Relaxed structures from a DFT study of an ordered monolayer of the sulfonic acid C10H5F17O3S (R-SO3H → RSO3* + ½ H2, R = 1H,1H,2H,2H-perfluorodecyl) on bare Pt(111)

They can include metastable forms, forms that only their symmetry keeps from distorting, and reference structures, such as a clean host or a free molecule. Many lattices were held, and may come from another functional. Learned potentials proposed many of the starting structures, and made any amorphous part.

A slab (10 C, 17 F, 4 H, 3 O, 16 Pt and 1 S atoms), relaxed in rev-vdW-DF2 with the first 8 atoms held:
51
Lattice="-5.5512 0 0 0 -4.8075 0 0 0 42" pbc="T T F"
Pt -2.776 -3.205 1
Pt 0 -3.205 1
Pt -4.163 -0.801 1
Pt -1.388 -0.801 1
Pt -4.163 -4.006 3.266
Pt -1.388 -4.006 3.266
Pt -2.776 -1.603 3.266
Pt 0 -1.603 3.266
Pt -4.56 -2.651 5.597
Pt -1.793 -2.611 5.572
Pt -0.375 -0.255 5.56
Pt -3.156 -0.218 5.577
Pt -3.735 -3.759 7.917
Pt -0.947 -3.776 7.88
Pt -5.11 -1.362 7.925
Pt -2.301 -1.396 7.926
O -3.71 -3.893 10.158
O -4.939 -1.238 10.239
O -2.441 -1.206 10.26
S -3.699 -0.508 10.607
H -5.304 -3.705 12.32
C -3.713 -0.394 12.383
H -2.854 -4.562 12.634
H -3.534 -1.407 12.77
H -0.295 -0.537 12.774
C -5.034 -4.612 12.887
C -4.867 -4.245 14.352
F -1.085 -2.679 14.417
F -3.962 -3.2 14.461
F -1.552 -4.806 14.857
F -4.343 -0.504 15.043
C -0.636 -3.809 15.058
C -0.523 -3.532 16.601
F -2.31 -1.965 16.735
F -5.157 -2.538 16.777
F -2.772 -4.102 17.133
F -0.073 -4.671 17.2
C -1.855 -3.11 17.318
C -1.699 -2.865 18.868
F -3.496 -1.308 19.036
F -0.785 -1.87 19.054
F -1.236 -4.009 19.446
F -3.945 -3.447 19.435
C -3.024 -2.455 19.604
C -2.861 -2.208 21.146
F -1.956 -1.21 21.346
F -4.704 -0.676 21.356
F -2.41 -3.347 21.745
F -5.087 -2.785 21.849
C -4.172 -1.794 21.892
F -3.862 -1.549 23.185

A slab (10 C, 17 F, 4 H, 3 O, 16 Pt and 1 S atoms), relaxed in rev-vdW-DF2 with the first 8 atoms held:
51
Lattice="-5.5512 0 0 0 -4.8075 0 0 0 42" pbc="T T F"
Pt -2.776 -3.205 1
Pt 0 -3.205 1
Pt -4.163 -0.801 1
Pt -1.388 -0.801 1
Pt -4.163 -4.006 3.266
Pt -1.388 -4.006 3.266
Pt -2.776 -1.603 3.266
Pt 0 -1.603 3.266
Pt -0.292 -0.182 5.538
Pt -4.454 -2.608 5.562
Pt -1.689 -2.567 5.559
Pt -3.067 -0.187 5.639
Pt -3.544 -3.669 7.943
Pt -0.745 -3.67 7.865
Pt -4.955 -1.253 7.88
Pt -2.168 -1.268 7.949
O -3.687 -3.38 10.079
O -1.945 -1.573 10.094
S -2.931 -2.376 10.914
H -1.26 -3.974 11.318
O -3.808 -1.548 11.709
C -1.927 -3.4 11.982
H -2.657 -4.088 12.439
H -0.344 -2.007 12.565
C -1.172 -2.571 13.022
F -5.299 -4.421 13.51
H -1.855 -1.867 13.523
C -0.61 -3.5 14.084
F -4.264 -2.207 14.625
F -1.641 -4.216 14.661
C -5.383 -2.745 15.209
F -0.642 -1.734 15.643
F -4.141 -4.597 16.017
C -4.943 -3.584 16.458
F -0.513 -4.1 17.038
F -3.033 -2.259 16.99
C -4.161 -2.774 17.557
F -4.969 -1.759 17.98
F -2.917 -4.619 18.403
C -3.739 -3.612 18.82
F -4.864 -4.138 19.385
F -1.843 -2.275 19.381
C -2.979 -2.797 19.93
F -3.792 -1.786 20.355
F -1.733 -4.637 20.801
C -2.566 -3.628 21.191
F -3.684 -4.153 21.771
F -0.674 -2.279 21.843
C -1.81 -2.836 22.312
F -2.594 -1.872 22.84
F -1.487 -3.712 23.292

A slab (10 C, 17 F, 4 H, 3 O, 16 Pt and 1 S atoms), relaxed in rev-vdW-DF2 with the first 8 atoms held:
51
Lattice="2.7756 4.8075 0 -2.7756 4.8075 0 0 0 42" pbc="T T F"
Pt 0 1.603 1
Pt -1.388 4.006 1
Pt 1.388 4.006 1
Pt 0 6.41 1
Pt 0 3.205 3.266
Pt -1.388 5.609 3.266
Pt 1.388 5.609 3.266
Pt 0 8.012 3.266
Pt -1.146 7.083 5.539
Pt -1.133 2.245 5.561
Pt -2.532 4.633 5.576
Pt 0.252 4.695 5.571
Pt 0.656 1.23 7.853
Pt -0.719 3.638 7.871
Pt 2.074 3.631 7.92
Pt 0.663 6.023 7.93
O 1.839 3.316 10.056
O 0.689 6.223 10.112
S 0.174 7.445 10.822
O -1.556 3.549 11.246
H -1.323 5.963 11.843
C -0.673 6.76 12.237
H 0.506 3.426 12.384
H 0.125 6.311 12.851
C 1.336 3.037 12.996
H 2.007 3.866 13.27
F -0.117 1.42 13.972
C 0.77 2.444 14.272
F -1.135 3.828 14.488
F -0.989 6.697 15.019
C 0.014 3.484 15.158
F 0.811 4.59 15.25
F 1.599 6.745 16.5
C -0.354 3.021 16.607
F -2.197 4.511 16.889
F 0.801 2.672 17.245
C -1.067 4.078 17.513
F -0.223 5.138 17.67
C -1.48 3.501 18.95
F -0.058 8.183 18.984
F -0.935 2.263 19.136
F -1.532 5.669 19.921
C -1.037 4.415 20.143
F 0.327 4.462 20.171
C -1.535 3.942 21.55
F -0.119 8.812 21.582
F -1.144 2.65 21.762
F -1.303 6.099 22.598
C -1.01 4.789 22.758
F 0.324 4.653 22.91
F -1.62 4.343 23.881

A slab (10 C, 17 F, 4 H, 3 O, 20 Pt and 1 S atoms), relaxed in rev-vdW-DF2 with the first 10 atoms held:
55
Lattice="-6.939 2.4037 0 0 -4.8075 0 0 0 42" pbc="T T F"
Pt -2.776 -3.205 1
Pt 0 -3.205 1
Pt -4.163 -0.801 1
Pt -1.388 -0.801 1
Pt -5.551 1.603 1
Pt -1.388 -4.006 3.266
Pt -5.551 -1.603 3.266
Pt -2.776 -1.603 3.266
Pt 0 -1.603 3.266
Pt -4.163 0.801 3.266
Pt -0.007 -4.803 5.514
Pt -1.409 -2.395 5.535
Pt -5.548 0.007 5.549
Pt -4.171 -2.384 5.551
Pt -2.794 0.028 5.567
Pt -0.034 -3.169 7.823
Pt -1.392 -0.764 7.816
Pt -5.618 1.645 7.834
Pt -2.779 -3.171 7.871
Pt -4.214 -0.746 7.861
O -4.059 -0.861 10.009
O -2.852 -3.031 10.065
O -5.277 -2.931 10.636
S -4.003 -2.235 10.62
H -1.972 -0.424 11.689
H -1.336 -2.064 11.987
C -3.489 -1.888 12.289
C -2.066 -1.316 12.332
H -4.242 -1.187 12.684
H -3.567 -2.84 12.834
F -0.045 -4.144 13.37
F -6.39 0.937 13.52
C -1.759 -0.928 13.766
C -0.278 -0.509 14.042
F -2.571 0.13 14.141
F -2.063 -1.978 14.606
F -4.534 -3.179 15.35
F -5.186 -1.061 15.281
C -6.869 2.08 15.565
C -5.401 -2.268 15.882
F -0.788 -4.208 16.084
F -0.131 -1.52 16.189
F -3.238 -0.68 17.052
F -2.801 -2.818 17.44
C -5.093 -2.148 17.422
C -3.611 -1.773 17.777
F -5.915 -1.204 17.967
F -5.357 1.455 17.999
F -1.131 -0.742 18.922
C -3.39 -1.445 19.3
F -3.851 -0.188 19.549
F -1.421 -2.755 19.766
C -1.893 -1.491 19.752
F -4.082 -2.323 20.081
F -1.801 -0.985 21.002

A slab (10 C, 17 F, 4 H, 3 O, 20 Pt and 1 S atoms), relaxed in rev-vdW-DF2 with the first 10 atoms held:
55
Lattice="-6.939 2.4037 0 0 -4.8075 0 0 0 42" pbc="T T F"
Pt -2.776 -3.205 1
Pt 0 -3.205 1
Pt -4.163 -0.801 1
Pt -1.388 -0.801 1
Pt -5.551 1.603 1
Pt -1.388 -4.006 3.266
Pt -5.551 -1.603 3.266
Pt -2.776 -1.603 3.266
Pt 0 -1.603 3.266
Pt -4.163 0.801 3.266
Pt -1.4 -2.409 5.514
Pt -2.794 0 5.544
Pt -6.938 2.401 5.537
Pt -4.175 -2.39 5.55
Pt -5.553 0.019 5.572
Pt -2.77 -3.191 7.831
Pt -0.057 -3.194 7.822
Pt -1.414 -0.794 7.826
Pt -4.182 -0.773 7.858
Pt -5.613 1.61 7.877
O -4.283 -0.875 10.006
O -5.5 1.767 10.08
O -3.065 -2.95 10.619
S -4.339 -2.25 10.619
H -6.359 -0.447 11.707
H -0.041 -4.486 12.055
C -4.822 -1.893 12.297
C -6.245 -1.325 12.366
H -4.063 -1.185 12.669
H -4.727 -2.84 12.848
F -1.317 -1.745 13.394
F -1.889 -3.875 13.609
C -6.521 -0.905 13.797
C -1.062 -2.898 14.093
F -5.714 0.173 14.125
F -6.185 -1.926 14.659
F -3.119 -1.064 15.286
F -3.709 -3.193 15.464
C -1.387 -2.673 15.617
C -2.862 -2.236 15.939
F -0.535 -1.721 16.09
F -1.159 -3.844 16.278
F -4.931 -0.493 17.15
F -5.463 -2.632 17.413
C -3.146 -2.035 17.478
C -4.626 -1.639 17.825
F -2.319 -1.056 17.941
F -2.859 -3.198 18.13
F -6.805 0.026 18.995
C -4.893 -1.397 19.352
F -0.262 -4.484 19.47
C -6.377 -1.038 19.706
F -4.109 -0.373 19.789
F -4.579 -2.522 20.056
F -6.436 -0.731 21.021

A slab (10 C, 17 F, 4 H, 3 O, 20 Pt and 1 S atoms), relaxed in rev-vdW-DF2 with the first 10 atoms held:
55
Lattice="-6.939 2.4037 0 0 -4.8075 0 0 0 42" pbc="T T F"
Pt -2.776 -3.205 1
Pt 0 -3.205 1
Pt -4.163 -0.801 1
Pt -1.388 -0.801 1
Pt -5.551 1.603 1
Pt -1.388 -4.006 3.266
Pt -5.551 -1.603 3.266
Pt -2.776 -1.603 3.266
Pt 0 -1.603 3.266
Pt -4.163 0.801 3.266
Pt -0.003 -4.509 5.583
Pt -4.192 -2.123 5.556
Pt -1.375 -2.113 5.55
Pt -5.567 0.29 5.552
Pt -2.753 0.281 5.552
Pt -5.501 -2.424 7.904
Pt -2.781 -2.437 7.861
Pt -0.006 -2.422 7.887
Pt -4.169 -0.035 7.863
Pt -1.452 -0.019 7.907
O -5.699 -2.56 10.159
O -0.001 -2.302 10.177
O -1.253 -0.16 10.209
S -0.002 -0.867 10.568
H -5.027 0.39 12.062
C -6.889 1.532 12.349
H -6.922 -2.214 12.637
H -0.889 -1.341 12.674
C -5.647 0.791 12.88
F -4.204 -2.112 12.966
H -5.956 -0.057 13.507
F -2.813 0.423 13.534
C -4.787 -3.103 13.731
C -3.652 0.947 14.486
F -5.577 -2.469 14.672
F -2.06 -2.135 14.765
F -4.236 -0.076 15.18
C -2.793 -3.03 15.498
F -1.089 0.114 15.572
F -3.621 -2.364 16.348
C -1.813 -3.874 16.386
F -6.86 -0.048 16.36
C -0.796 -3.033 17.234
F -2.568 0.188 17.236
F -6.29 -2.477 17.643
F -1.482 -2.067 17.908
F -4.976 -0.076 18.167
C -6.919 -1.455 18.294
C -5.835 -0.633 19.065
F -0.847 -4.364 19.217
F -4.237 -2.393 19.458
F -6.46 0.353 19.773
C -4.954 -1.433 20.083
F -4.092 -0.561 20.655
F -5.707 -1.994 21.05

A slab (10 C, 17 F, 4 H, 3 O, 24 Pt and 1 S atoms), relaxed in rev-vdW-DF2 with the first 12 atoms held:
59
Lattice="-8.3268 0 0 0 -4.8075 0 0 0 42" pbc="T T F"
Pt -5.551 -3.205 1
Pt -2.776 -3.205 1
Pt 0 -3.205 1
Pt -6.939 -0.801 1
Pt -4.163 -0.801 1
Pt -1.388 -0.801 1
Pt -6.939 -4.006 3.266
Pt -4.163 -4.006 3.266
Pt -1.388 -4.006 3.266
Pt -5.551 -1.603 3.266
Pt -2.776 -1.603 3.266
Pt 0 -1.603 3.266
Pt -6.94 -2.412 5.522
Pt -4.162 -2.407 5.549
Pt -1.396 -2.411 5.543
Pt -8.325 -0.004 5.519
Pt -2.781 -4.8 5.573
Pt -5.541 -0.015 5.556
Pt -8.313 -3.212 7.842
Pt -5.596 -3.206 7.83
Pt -6.962 -0.808 7.844
Pt -1.348 -0.807 7.819
Pt -2.747 -3.217 7.872
Pt -4.193 -0.795 7.857
O -4.031 -0.887 9.978
O -2.804 -3.051 10.051
S -3.909 -2.226 10.666
O -5.164 -2.922 10.845
H -1.699 -0.468 11.347
H -1.131 -2.102 11.796
C -1.782 -1.269 12.102
C -3.231 -1.748 12.245
F -7.805 -4.296 12.579
H -3.908 -0.963 12.618
H -3.316 -2.631 12.894
F -7.442 -1.599 13.154
C -1.308 -0.73 13.437
C -8.097 -0.452 13.509
F -1.965 -4.345 13.718
F -5.619 -3.669 14.133
F -1.639 -1.605 14.444
F -5.404 -0.973 14.756
C -7.578 -4.796 14.919
C -6.023 -4.598 15.048
F -8.188 -3.612 15.217
F -3.618 -2.982 15.77
F -7.946 -0.917 15.846
F -3.376 -0.299 16.355
C -5.565 -4.146 16.493
C -4.017 -3.94 16.656
F -6.183 -2.967 16.79
F -1.521 -2.445 17.365
F -5.964 -0.281 17.392
F -1.373 -4.501 18.126
C -3.563 -3.5 18.093
C -2.015 -3.321 18.264
F -4.146 -2.306 18.398
F -3.96 -4.428 19.009
F -1.782 -2.845 19.508

A slab (10 C, 17 F, 4 H, 3 O, 24 Pt and 1 S atoms), relaxed in rev-vdW-DF2 with the first 12 atoms held:
59
Lattice="-1.3878 7.2112 0 -5.5512 0 0 0 0 42" pbc="T T F"
Pt -5.551 1.603 1
Pt -2.776 1.603 1
Pt -4.163 4.006 1
Pt -1.388 4.006 1
Pt -5.551 6.41 1
Pt -2.776 6.41 1
Pt -4.163 0.801 3.266
Pt -1.388 0.801 3.266
Pt -5.551 3.205 3.266
Pt -2.776 3.205 3.266
Pt -4.163 5.609 3.266
Pt -1.388 5.609 3.266
Pt -5.544 4.769 5.548
Pt -4.16 7.173 5.519
Pt -1.381 7.171 5.518
Pt -4.159 2.374 5.559
Pt -1.382 2.373 5.554
Pt -2.77 4.755 5.577
Pt -5.548 1.477 7.84
Pt -2.768 1.476 7.849
Pt -5.544 6.347 7.841
Pt -2.77 6.341 7.831
Pt -4.144 3.891 7.878
Pt -1.388 3.895 7.869
O -1.242 3.924 10.034
O -4.303 3.886 10.068
S -5.544 4.532 10.619
O -5.526 5.986 10.604
H -0.572 1.974 11.51
C -5.61 3.953 12.302
H -4.563 2.035 12.371
C -5.594 2.418 12.369
H -0.992 4.381 12.695
H -4.76 4.413 12.827
F -2.858 6.996 13.01
F -2.099 2.319 13.548
C -0.758 1.975 13.628
F -4.939 0.033 13.753
C -0.685 0.445 13.923
F -5.792 2.632 14.731
F -1.901 5.011 14.831
F -4.06 5.444 15.137
C -1.135 0.048 15.369
C -2.796 5.729 15.576
F -2.283 0.711 15.681
F -0.148 0.432 16.232
F -3.17 3.091 16.273
C -2.657 5.287 17.074
C -3.292 3.881 17.377
F -1.328 5.246 17.37
F -4.617 4.053 17.641
F -3.263 6.215 17.869
F -1.457 2.588 18.17
F -3.965 1.184 18.251
C -2.627 3.146 18.59
C -3.497 2.008 19.217
F -2.366 4.052 19.579
F -4.538 2.518 19.906
F -2.728 1.29 20.065

A slab (10 C, 17 F, 4 H, 3 O, 24 Pt and 1 S atoms), relaxed in rev-vdW-DF2 with the first 12 atoms held:
59
Lattice="-1.3878 7.2112 0 -5.5512 0 0 0 0 42" pbc="T T F"
Pt -5.551 1.603 1
Pt -2.776 1.603 1
Pt -4.163 4.006 1
Pt -1.388 4.006 1
Pt -5.551 6.41 1
Pt -2.776 6.41 1
Pt -4.163 0.801 3.266
Pt -1.388 0.801 3.266
Pt -5.551 3.205 3.266
Pt -2.776 3.205 3.266
Pt -4.163 5.609 3.266
Pt -1.388 5.609 3.266
Pt -4.17 2.352 5.518
Pt -1.4 2.363 5.521
Pt -1.397 7.16 5.544
Pt -5.563 4.764 5.558
Pt -2.784 4.765 5.563
Pt -4.169 7.147 5.575
Pt -5.578 1.497 7.823
Pt -2.808 1.502 7.843
Pt -4.193 3.848 7.842
Pt -1.419 3.832 7.862
Pt -5.573 6.276 7.864
Pt -2.814 6.282 7.882
O -5.699 6.311 10.027
O -2.637 6.355 10.079
O -1.416 4.26 10.634
S -1.395 5.714 10.63
H -4.943 1.067 11.488
C -1.307 6.313 12.306
C -5.461 0.637 12.362
H -0.934 1.036 12.384
H -5.929 5.872 12.696
H -2.16 5.872 12.841
F -3.998 3.264 12.974
F -3.374 0.722 13.49
C -4.71 1.075 13.602
F -6.066 3.024 13.757
C -4.769 2.606 13.899
F -5.205 0.421 14.717
F -4.931 5.246 14.827
F -2.763 4.821 15.079
C -4.287 2.997 15.337
C -4.016 4.528 15.545
F -3.128 2.338 15.616
F -5.249 2.606 16.222
F -3.655 7.166 16.233
C -4.116 4.965 17.047
C -3.488 6.377 17.333
F -5.436 4.99 17.385
F -2.154 6.224 17.555
F -3.475 4.041 17.821
F -3.931 0.428 18.178
F -1.429 1.864 18.177
C -4.127 7.104 18.564
C -1.872 1.048 19.161
F -4.34 6.195 19.563
F -0.814 0.556 19.838
F -2.632 1.769 20.014
